DFT results

1. (101) surface of α-cristobalite SiO2 with 4.9 Q³ silanols per nm², reaction O-SiH2(NEt2)* + H2 → O-SiH3* + HNEt2 (co-reactant's ligand exchange; following O-H* + SiH2(NEt2)2 → O-SiH2(NEt2)* + HNEt2; the grafted Si is bonded to one O of the surface), calculated in a cell of 1.63 square nanometers: HSE06-D3(BJ)//r2SCAN+rVV10 with a ωB97M-V cluster correction (remark: r2SCAN+rVV10 missed its lab check on barriers; a lower path may exist) energy barrier relative to the adsorbed reactants 1.99 eV, ΔE‡ relative to separated reactants 1.92 eV, backward activation energy from the adsorbed product complex 1.59 eV, overall activation energy (maximum energy increase from any state to any later state, including desorption) 1.99 eV
2. mono-F-terminated Ge(111), one F per top-layer Ge, etch step (*Ge)3GeF + NH3(g) → (*Ge)3Ge(NH2) + HF(g) (NH3 replacing F), simulation cell with a 1.25 nm² cross-section parallel to the surface: r2SCAN+rVV10 (remark: this method missed its lab check on barriers; the saddle may be that of another motion) activation barrier from an intermediate 0.60 eV, energy of the transition state relative to the isolated reactants -0.25 eV, reverse barrier from an intermediate 0.21 eV, overall energy barrier, desorption included (largest energy rise from any state to any later state) 1.08 eV